{"formula": "cubic perovskite YAlO3", "sg": "Pm-3m", "xc": "evGW0@r²SCAN", "onset of strong absorption (10 per μm) [eV]": 6.732, "reflectance at 589 nm [%]": 10.47, "refractive index at 589 nm": 1.957, "extinction coefficient at 589 nm": 0.000, "refractive index at 193 nm": 2.499, "extinction coefficient at 193 nm": 0.015, "measured": "YAlO3 (orthorhombic, Pnma): refractive index 1.938 (single crystal, at 589 nm, birefringent)"}
{"formula": "BaMg2Sb2", "sg": "I4/mmm", "xc": "SG4", "onset of strong absorption (10 per μm) [eV]": 1.388, "reflectance at 589 nm [%]": 44.87, "refractive index at 589 nm": 4.394, "extinction coefficient at 589 nm": 1.669, "refractive index at 193 nm": 0.627, "extinction coefficient at 193 nm": 1.959}
{"formula": "LaGaSe2", "sg": "Pmn21", "xc": "Hartree-Fock", "onset of strong absorption (10 per μm) [eV]": 7.359, "reflectance at 589 nm [%]": 16.55, "refractive index at 589 nm": 2.371, "extinction coefficient at 589 nm": 0.000, "refractive index at 193 nm": 3.041, "extinction coefficient at 193 nm": 0.000}
{"formula": "ScInN2", "sg": "P-421m", "case": "2 + 2 superlattice", "xc": "PBEsol", "onset of strong absorption (10 per μm) [eV]": 2.796, "reflectance at 589 nm [%]": 23.94, "refractive index at 589 nm": 2.907, "extinction coefficient at 589 nm": 0.147, "refractive index at 193 nm": 1.851, "extinction coefficient at 193 nm": 2.233}
{"formula": "Ga4Se4TeS", "sg": "Imm2", "case": "1 + 1 superlattice", "xc": "HSE06", "onset of strong absorption (10 per μm) [eV]": 3.592, "reflectance at 589 nm [%]": 18.38, "refractive index at 589 nm": 2.501, "extinction coefficient at 589 nm": 0.000, "refractive index at 193 nm": 2.486, "extinction coefficient at 193 nm": 1.757}
{"formula": "ZnSiO3", "sg": "R3c", "xc": "r²SCANh", "onset of strong absorption (10 per μm) [eV]": 7.055, "reflectance at 589 nm [%]": 8.787, "refractive index at 589 nm": 1.843, "extinction coefficient at 589 nm": 0.000, "refractive index at 193 nm": 2.139, "extinction coefficient at 193 nm": 0.059, "measured": "ZnSiO3 (amorphous): refractive index 1.65 (at 589 nm)"}
{"formula": "Ge4SeSTe2", "sg": "Pm", "case": "1 + 1 superlattice", "xc": "LAK", "onset of strong absorption (10 per μm) [eV]": 1.098, "reflectance at 589 nm [%]": 42.52, "refractive index at 589 nm": 4.322, "extinction coefficient at 589 nm": 1.323, "refractive index at 193 nm": 1.135, "extinction coefficient at 193 nm": 2.329}
{"formula": "KO", "sg": "Cmce", "xc": "PBE0", "onset of strong absorption (10 per μm) [eV]": 5.715, "reflectance at 589 nm [%]": 4.488, "refractive index at 589 nm": 1.538, "extinction coefficient at 589 nm": 0.000, "refractive index at 193 nm": 1.477, "extinction coefficient at 193 nm": 0.244}
{"formula": "Sr2MgZnP2F2", "sg": "P21/m", "case": "2 + 2 superlattice", "xc": "r²SCAN", "onset of strong absorption (10 per μm) [eV]": 3.165, "reflectance at 589 nm [%]": 21.96, "refractive index at 589 nm": 2.764, "extinction coefficient at 589 nm": 0.002, "refractive index at 193 nm": 1.077, "extinction coefficient at 193 nm": 2.112}
{"formula": "Mg4ZnHgAs4", "sg": "P3m1", "case": "2 + 2 superlattice", "xc": "HSE06", "onset of strong absorption (10 per μm) [eV]": 2.008, "reflectance at 589 nm [%]": 39.21, "refractive index at 589 nm": 4.238, "extinction coefficient at 589 nm": 0.671, "refractive index at 193 nm": 1.310, "extinction coefficient at 193 nm": 2.615}
{"formula": "Ba2CPNI2", "sg": "Cm", "xc": "evGW0@r²SCAN", "onset of strong absorption (10 per μm) [eV]": 4.769, "reflectance at 589 nm [%]": 10.48, "refractive index at 589 nm": 1.958, "extinction coefficient at 589 nm": 0.000, "refractive index at 193 nm": 2.232, "extinction coefficient at 193 nm": 0.588}
{"formula": "Ge-III", "xc": "LDA", "onset of strong absorption (10 per μm) [eV]": 0.986, "reflectance at 589 nm [%]": 66.03, "refractive index at 589 nm": 5.751, "extinction coefficient at 589 nm": 4.706, "refractive index at 193 nm": 0.775, "extinction coefficient at 193 nm": 2.581, "measured": "Ge (diamond, Fd-3m): refractive index 4 (298 K)"}
{"formula": "scheelite-type HfGeO4", "xc": "HSE06", "onset of strong absorption (10 per μm) [eV]": 6.583, "reflectance at 589 nm [%]": 10.96, "refractive index at 589 nm": 1.990, "extinction coefficient at 589 nm": 0.000, "refractive index at 193 nm": 2.534, "extinction coefficient at 193 nm": 0.039}
{"formula": "AgScS2", "sg": "I-42d", "xc": "PBEsol", "onset of strong absorption (10 per μm) [eV]": 2.394, "reflectance at 589 nm [%]": 29.60, "refractive index at 589 nm": 3.386, "extinction coefficient at 589 nm": 0.052, "refractive index at 193 nm": 1.809, "extinction coefficient at 193 nm": 1.254}
{"formula": "Al2SeSCl2", "sg": "Pm", "xc": "evGW0@r²SCAN", "onset of strong absorption (10 per μm) [eV]": 6.582, "reflectance at 589 nm [%]": 9.722, "refractive index at 589 nm": 1.906, "extinction coefficient at 589 nm": 0.000, "refractive index at 193 nm": 2.531, "extinction coefficient at 193 nm": 0.089}
{"formula": "AlGaTe3", "sg": "Imm2", "case": "1 + 1 superlattice", "xc": "SOGGA", "onset of strong absorption (10 per μm) [eV]": 2.276, "reflectance at 589 nm [%]": 32.04, "refractive index at 589 nm": 3.576, "extinction coefficient at 589 nm": 0.329, "refractive index at 193 nm": 1.323, "extinction coefficient at 193 nm": 2.321}
{"formula": "ordered Sn0.5Ge0.5Se2", "sg": "I-4", "case": "3 + 3 superlattice", "xc": "evGW@r²SCAN", "onset of strong absorption (10 per μm) [eV]": 3.281, "reflectance at 589 nm [%]": 20.64, "refractive index at 589 nm": 2.665, "extinction coefficient at 589 nm": 0.000, "refractive index at 193 nm": 2.002, "extinction coefficient at 193 nm": 2.143}
{"formula": "KCuC2", "sg": "P42/mmc", "xc": "MS-PBEl", "onset of strong absorption (10 per μm) [eV]": 2.471, "reflectance at 589 nm [%]": 16.16, "refractive index at 589 nm": 2.345, "extinction coefficient at 589 nm": 0.004, "refractive index at 193 nm": 1.447, "extinction coefficient at 193 nm": 0.445}
{"formula": "Mg2PN3", "sg": "Cmc21", "xc": "HSE06", "onset of strong absorption (10 per μm) [eV]": 6.405, "reflectance at 589 nm [%]": 10.54, "refractive index at 589 nm": 1.962, "extinction coefficient at 589 nm": 0.000, "refractive index at 193 nm": 2.569, "extinction coefficient at 193 nm": 0.156}
{"formula": "Zn2Cd2S2SeTe", "sg": "C2", "case": "1 + 1 superlattice", "xc": "PBEsol", "onset of strong absorption (10 per μm) [eV]": 2.531, "reflectance at 589 nm [%]": 25.92, "refractive index at 589 nm": 3.049, "extinction coefficient at 589 nm": 0.262, "refractive index at 193 nm": 2.034, "extinction coefficient at 193 nm": 2.046}
{"formula": "alpha-PbO2-type SnO2", "sg": "Pbcn", "xc": "SCAN+rVV10", "onset of strong absorption (10 per μm) [eV]": 4.013, "reflectance at 589 nm [%]": 13.37, "refractive index at 589 nm": 2.151, "extinction coefficient at 589 nm": 0.053, "refractive index at 193 nm": 2.267, "extinction coefficient at 193 nm": 0.644, "measured": "SnO2 (P42/mnm): refractive index 1.997 (at 589 nm)"}
{"formula": "MgSnO3", "sg": "Cmcm", "xc": "PBEsol", "onset of strong absorption (10 per μm) [eV]": 3.722, "reflectance at 589 nm [%]": 14.56, "refractive index at 589 nm": 2.233, "extinction coefficient at 589 nm": 0.039, "refractive index at 193 nm": 2.351, "extinction coefficient at 193 nm": 0.640}
{"formula": "ZrSnSi2O8", "sg": "I-4", "case": "1 + 1 superlattice", "xc": "PBEsol", "onset of strong absorption (10 per μm) [eV]": 3.811, "reflectance at 589 nm [%]": 14.34, "refractive index at 589 nm": 2.219, "extinction coefficient at 589 nm": 0.000, "refractive index at 193 nm": 2.497, "extinction coefficient at 193 nm": 0.560}
{"formula": "ordered InSe0.5S0.5", "sg": "P2/m", "case": "1 + 1 superlattice", "xc": "r²SCAN+D4", "onset of strong absorption (10 per μm) [eV]": 2.107, "reflectance at 589 nm [%]": 35.28, "refractive index at 589 nm": 3.867, "extinction coefficient at 589 nm": 0.464, "refractive index at 193 nm": 1.727, "extinction coefficient at 193 nm": 2.003}